Calculated properties

formula  symmetry  functional  remark  result
tantalum telluride TaTe<sub>3</sub>  #63  r²SCAN+rVV10  -  stiffness coefficient c<sub>44</sub> 11.7 GPa; stiffness coefficient c<sub>55</sub> 42.0 GPa; stiffness coefficient c<sub>66</sub> 19.8 GPa
Cs2P2S6  Immm  r²SCAN+rVV10  -  stiffness coefficient c<sub>11</sub> 35.6 GPa; stiffness coefficient c<sub>12</sub> 4.0 GPa; stiffness coefficient c<sub>13</sub> 5.1 GPa; stiffness coefficient c<sub>22</sub> 15.2 GPa; stiffness coefficient c<sub>23</sub> 10.4 GPa; stiffness coefficient c<sub>33</sub> 22.9 GPa
C<sub>24</sub>H<sub>24</sub>N<sub>6</sub>O<sub>8</sub>S<sub>2</sub>Zn  #2  r²SCAN+rVV10  -  stiffness coefficient c<sub>45</sub> -5.9 GPa; stiffness coefficient c<sub>46</sub> 1.5 GPa; stiffness coefficient c<sub>56</sub> -4.2 GPa
cobalt manganese selenide Co<sub>4</sub>MnSe<sub>8</sub>  #216  r2SCAN  -  stiffness coefficient c<sub>11</sub> 98.3 GPa; stiffness coefficient c<sub>12</sub> 51.8 GPa; stiffness coefficient c<sub>44</sub> 35.9 GPa
magnesium gallium oxide Mg<sub>6</sub>GaO<sub>8</sub>  #225  r2SCAN  -  stiffness coefficient c<sub>11</sub> 260 GPa; stiffness coefficient c<sub>12</sub> 91.1 GPa; stiffness coefficient c<sub>44</sub> 107 GPa
ZrTiCSe  #186  r2SCAN  -  stiffness coefficient c<sub>11</sub> 293 GPa; stiffness coefficient c<sub>12</sub> 90.1 GPa; stiffness coefficient c<sub>13</sub> 95.2 GPa; stiffness coefficient c<sub>33</sub> 319 GPa; stiffness coefficient c<sub>44</sub> 132 GPa
indium iodide InI<sub>2</sub>  #52  r²SCAN+rVV10  -  stiffness coefficient c<sub>11</sub> 26.6 GPa; stiffness coefficient c<sub>12</sub> 8.8 GPa; stiffness coefficient c<sub>13</sub> 9.6 GPa; stiffness coefficient c<sub>22</sub> 21.6 GPa; stiffness coefficient c<sub>23</sub> 9.2 GPa; stiffness coefficient c<sub>33</sub> 22.1 GPa
C<sub>8</sub>H<sub>12</sub>O<sub>2</sub>  #2  r²SCAN+rVV10  -  stiffness coefficient c<sub>45</sub> 1.3 GPa; stiffness coefficient c<sub>46</sub> -1.2 GPa; stiffness coefficient c<sub>56</sub> -2.4 GPa
intermetallic Ti<sub>5</sub>VGa<sub>6</sub>  #71  r2SCAN  -  stiffness coefficient c<sub>44</sub> 118 GPa; stiffness coefficient c<sub>55</sub> 88.7 GPa; stiffness coefficient c<sub>66</sub> 116 GPa
Mn<sub>2</sub>Co<sub>2</sub>IrPtAl<sub>2</sub>  #115  r2SCAN  -  stiffness coefficient c<sub>11</sub> 349 GPa; stiffness coefficient c<sub>12</sub> 73.7 GPa; stiffness coefficient c<sub>13</sub> 155 GPa; stiffness coefficient c<sub>33</sub> 269 GPa; stiffness coefficient c<sub>44</sub> 136 GPa; stiffness coefficient c<sub>66</sub> 54.7 GPa
YCo<sub>2</sub>GeC  #63  r2SCAN  -  stiffness coefficient c<sub>44</sub> 61.2 GPa; stiffness coefficient c<sub>55</sub> 115 GPa; stiffness coefficient c<sub>66</sub> 78.8 GPa
copper manganese tin sulfide CuMnSnS<sub>4</sub>  #74  r2SCAN  -  stiffness coefficient c<sub>44</sub> 49.2 GPa; stiffness coefficient c<sub>55</sub> 46.6 GPa; stiffness coefficient c<sub>66</sub> 17.0 GPa
Ba<sub>5</sub>ZrN<sub>4</sub>F<sub>2</sub>  #38  r2SCAN  -  stiffness coefficient c<sub>11</sub> 93.0 GPa; stiffness coefficient c<sub>12</sub> 45.4 GPa; stiffness coefficient c<sub>13</sub> 37.5 GPa; stiffness coefficient c<sub>22</sub> 77.1 GPa; stiffness coefficient c<sub>23</sub> 40.1 GPa; stiffness coefficient c<sub>33</sub> 117 GPa
barium indium oxide Ba<sub>3</sub>In<sub>2</sub>O<sub>6</sub>  #139  r2SCAN  -  stiffness coefficient c<sub>11</sub> 149 GPa; stiffness coefficient c<sub>12</sub> 108 GPa; stiffness coefficient c<sub>13</sub> 59.2 GPa; stiffness coefficient c<sub>33</sub> 159 GPa; stiffness coefficient c<sub>44</sub> 41.0 GPa; stiffness coefficient c<sub>66</sub> 68.2 GPa
calcium gallium molybdenum oxide CaGa<sub>2</sub>MoO<sub>6</sub>  #15  r²SCAN+U  -  stiffness coefficient c<sub>11</sub> 222 GPa; stiffness coefficient c<sub>12</sub> 120 GPa; stiffness coefficient c<sub>13</sub> 115 GPa; stiffness coefficient c<sub>22</sub> 217 GPa; stiffness coefficient c<sub>23</sub> 117 GPa; stiffness coefficient c<sub>33</sub> 288 GPa
intermetallic Ca<sub>2</sub>PdSn<sub>8</sub>  #123  r2SCAN  -  stiffness coefficient c<sub>11</sub> 78.9 GPa; stiffness coefficient c<sub>12</sub> 42.9 GPa; stiffness coefficient c<sub>13</sub> 42.8 GPa; stiffness coefficient c<sub>33</sub> 80.5 GPa; stiffness coefficient c<sub>44</sub> 18.9 GPa; stiffness coefficient c<sub>66</sub> 25.4 GPa
La2AgAl6Si4  R-3m  r2SCAN  -  stiffness coefficient c<sub>11</sub> 148 GPa; stiffness coefficient c<sub>12</sub> 45.9 GPa; stiffness coefficient c<sub>13</sub> 50.2 GPa; stiffness coefficient c<sub>33</sub> 147 GPa; stiffness coefficient c<sub>44</sub> 45.7 GPa; stiffness coefficient c<sub>14</sub> 14.4 GPa
intermetallic CuAg<sub>4</sub>Au<sub>4</sub>  #139  r2SCAN  -  stiffness coefficient c<sub>11</sub> 178 GPa; stiffness coefficient c<sub>12</sub> 95.2 GPa; stiffness coefficient c<sub>13</sub> 119 GPa; stiffness coefficient c<sub>33</sub> 148 GPa; stiffness coefficient c<sub>44</sub> 42.3 GPa; stiffness coefficient c<sub>66</sub> 17.0 GPa
La2Mo2O9  P1  r2SCAN  -  stiffness coefficient c<sub>24</sub> 1.5 GPa; stiffness coefficient c<sub>25</sub> -5.3 GPa; stiffness coefficient c<sub>26</sub> -0.3 GPa; stiffness coefficient c<sub>34</sub> 9.5 GPa; stiffness coefficient c<sub>35</sub> -3.4 GPa; stiffness coefficient c<sub>36</sub> -1.2 GPa
C<sub>2</sub>H<sub>4</sub>N<sub>2</sub>O<sub>4</sub>  #2  r²SCAN+rVV10  -  stiffness coefficient c<sub>24</sub> 1.3 GPa; stiffness coefficient c<sub>25</sub> 1.0 GPa; stiffness coefficient c<sub>26</sub> -10.6 GPa; stiffness coefficient c<sub>34</sub> -5.5 GPa; stiffness coefficient c<sub>35</sub> -2.5 GPa; stiffness coefficient c<sub>36</sub> 3.0 GPa
Pt7Zn3  C2/m  r2SCAN  -  stiffness coefficient c<sub>11</sub> 319 GPa; stiffness coefficient c<sub>12</sub> 200 GPa; stiffness coefficient c<sub>13</sub> 164 GPa; stiffness coefficient c<sub>22</sub> 295 GPa; stiffness coefficient c<sub>23</sub> 185 GPa; stiffness coefficient c<sub>33</sub> 316 GPa
ε-Ag<sub>2</sub>V<sub>4</sub>O<sub>11</sub>  -  r2SCAN  -  stiffness coefficient c<sub>46</sub> 8.0 GPa
terbium sulfide Tb<sub>2</sub>S<sub>3</sub>  #62  r2SCAN  -  stiffness coefficient c<sub>11</sub> 160 GPa; stiffness coefficient c<sub>12</sub> 51.0 GPa; stiffness coefficient c<sub>13</sub> 66.6 GPa; stiffness coefficient c<sub>22</sub> 166 GPa; stiffness coefficient c<sub>23</sub> 52.9 GPa; stiffness coefficient c<sub>33</sub> 112 GPa
Rh3PrB2  P6/mmm  r2SCAN  -  stiffness coefficient c<sub>11</sub> 377 GPa; stiffness coefficient c<sub>12</sub> 106 GPa; stiffness coefficient c<sub>13</sub> 186 GPa; stiffness coefficient c<sub>33</sub> 230 GPa; stiffness coefficient c<sub>44</sub> 101 GPa
niobium gold gallium carbide Nb<sub>4</sub>AuGaC<sub>2</sub>  #187  r2SCAN  -  stiffness coefficient c<sub>11</sub> 331 GPa; stiffness coefficient c<sub>12</sub> 116 GPa; stiffness coefficient c<sub>13</sub> 148 GPa; stiffness coefficient c<sub>33</sub> 309 GPa; stiffness coefficient c<sub>44</sub> 106 GPa
calcium vanadium oxide Ca<sub>2</sub>VO<sub>3</sub>  #164  r²SCAN+U  -  stiffness coefficient c<sub>11</sub> 258 GPa; stiffness coefficient c<sub>12</sub> 74.5 GPa; stiffness coefficient c<sub>13</sub> 81.3 GPa; stiffness coefficient c<sub>33</sub> 242 GPa; stiffness coefficient c<sub>44</sub> 104 GPa; stiffness coefficient c<sub>14</sub> 17.8 GPa
Hf2ON2  P1  r2SCAN  -  stiffness coefficient c<sub>45</sub> 8.8 GPa; stiffness coefficient c<sub>46</sub> 0.7 GPa; stiffness coefficient c<sub>56</sub> -0.5 GPa
Sr<sub>2</sub>Zn(SeO<sub>3</sub>)<sub>3</sub>  #2  r2SCAN  -  stiffness coefficient c<sub>24</sub> 6.3 GPa; stiffness coefficient c<sub>25</sub> -0.2 GPa; stiffness coefficient c<sub>26</sub> 3.1 GPa; stiffness coefficient c<sub>34</sub> 5.4 GPa; stiffness coefficient c<sub>35</sub> 1.4 GPa; stiffness coefficient c<sub>36</sub> -4.2 GPa
intermetallic Sc<sub>4</sub>AgAl<sub>12</sub>  #229  r2SCAN  -  stiffness coefficient c<sub>11</sub> 170 GPa; stiffness coefficient c<sub>12</sub> 52.2 GPa; stiffness coefficient c<sub>44</sub> 55.6 GPa
PrBi  P4/mmm  r²SCAN+rVV10  elastically unstable  stiffness coefficient c<sub>11</sub> 116 GPa; stiffness coefficient c<sub>12</sub> 32.4 GPa; stiffness coefficient c<sub>13</sub> 32.0 GPa; stiffness coefficient c<sub>33</sub> 119 GPa; stiffness coefficient c<sub>44</sub> -6.5 GPa; stiffness coefficient c<sub>66</sub> 36.8 GPa
monoclinic EuPO<sub>4</sub>  -  r2SCAN  -  stiffness coefficient c<sub>46</sub> -12.9 GPa
Mn2Pd3  I4/mmm  r2SCAN  -  stiffness coefficient c<sub>11</sub> 227 GPa; stiffness coefficient c<sub>12</sub> 74.4 GPa; stiffness coefficient c<sub>13</sub> 132 GPa; stiffness coefficient c<sub>33</sub> 203 GPa; stiffness coefficient c<sub>44</sub> 92.3 GPa; stiffness coefficient c<sub>66</sub> 53.3 GPa